Simulation summary

dimerized Si(100) slab (2×1 reconstruction, one terminal H per dimer atom), band of the skeletal bend at N bonded to two C and Hf (mixed with the skeletal bend at Hf bonded to three N and Si; Hf-N stretch of N bonded to two C and Hf; the lower in wavenumber of 2 such; one mode per cell) at the reacting site after the step Si-H* + Hf(NEtMe)4 → Si-Hf(NEtMe)3* + HNEtMe, 1.2 nm² cell | r2SCAN+rVV10 (remark: not checked against measurements; the product may have lower forms) | absolute IR intensity A per cell (E-field perpendicular to the surface): 1.7 km/mol
α-cristobalite SiO2(101) with 4.9 single silanols per nm², band of the O-H stretch of hydrogen-bonded OH bonded to Si (the lower in wavenumber of 2 such; one mode per cell) at the reacting site before the step Sn-O-H* + HfCl4 → Sn-O-HfCl3* + HCl (earlier: SnCl4 binds at O-H and loses Cl as HCl, then H2O replaces the grafted group's Cl with OH, releasing HCl (three times)), 1.6 nm² cell | r2SCAN+rVV10 (remark: not checked against measurements) | absolute IR intensity A per cell (E-field perpendicular to the surface): 130 km/mol
β-Si₃N₄(0001) covered with NH₂ (6.0 nm⁻²) and NH (6.0 nm⁻²), band of the bend of NH bonded to two Si (the lower in wavenumber of 2 such; one mode per cell) at the reacting site after the step N-H* + SiHCl3 → N-SiHCl2* + HCl, 1.5 nm² cell | GGA-PBEsol (remark: not checked against measurements; the product may have lower forms; rough, from few k-points) | in-plane IR intensity per cell (x + y): 130 km/mol
amorphous InGaZnO₄ with a surface OH density of 6.9 nm⁻², band of the bend of OH bonded to Ga (one mode per cell) at the reacting site before the step O-SnMe3* + H2O → O-SnMe2(OH)* + CH4 (earlier: SnMe4 binds at O-H and loses Me as CH4), 1.2 nm² cell | GGA-PBEsol (remark: not checked against measurements; one small patch, and a learned potential made the glass; rough, from few k-points) | in-plane IR intensity per cell (x + y): 90 km/mol
clean Ru(0001), band of the in-plane vibration of H bonded to three Ru (mixed with the up-and-down vibration of H bonded to three Ru; the higher in wavenumber of 2 such; 3 modes per cell) at the reacting site before the step SiH2* → SiH* + H* (earlier: SiH4 dissociates at its bond to H, then the fragment gives H to the face), 1.0 nm² cell | r2SCAN+rVV10 (remark: not checked against measurements; one H had left the Si atom beforehand, which the equation doesn't show) | absolute IR intensity A per cell (E-field perpendicular to the surface): 1.6 km/mol
hydroxylated monoclinic HfO2(-111), with 2.3 terminal OH and 2.3 bridging OH per nm², band of the antisymmetric stretch of H bonded to Hf and Si (mixed with the symmetric stretch of H bonded to Hf and Si; the higher in wavenumber of 2 such; one mode per cell) at the reacting site after the step O-H* + SiH3(NSi2H6) → O-SiH3* + disilazane, 1.3 nm² cell | rev-vdW-DF2 (remark: not checked against measurements; the product may have lower forms) | absolute IR intensity A per cell (E-field perpendicular to the surface): 39 km/mol